[r²SCAN on HSE06 geometries] c-BN, oxygen atom occupying a nitrogen lattice site paired with a boron monovacancy (O(N)–V(B)), charge 0, spin 1, about C3v symmetry, nucleus: B with 4 N at 1.56 Å, 2.89 Å from the atom with the most spin, mean of 3 alike: ¹¹B nuclear quadrupole coupling eQV_zz/h = -0.04 MHz, site spin magnetisation (Voronoi-cell integration) = -0.002 electrons